DFT results

According to PBE+D3(BJ), InAl2GaO6 (R3) (remark: doubtful: it includes the strain energy of another functional's geometry) has an alloy formation enthalpy from the R3 parent compounds InAl₃O₆ and InGa₃O₆ of -0.548 meV atom⁻¹.